Computed values

With r2SCAN, we obtain for niobium trialuminide in I4/mmm (D022 structure, under a constant hydrostatic pressure of 8 GPa, in tension along [001], other stresses relaxed, stress and strain counted from the hydrostatic state) (remark: past the first instability in r2SCAN) a frequency of the softest non-translational phonon mode in a small supercell under 20% tensile strain (negative values denote imaginary modes) of -2.20 THz and a frequency of the softest non-translational phonon mode in a small supercell under 22.5% tensile strain (negative values denote imaginary modes) of -3.19 THz.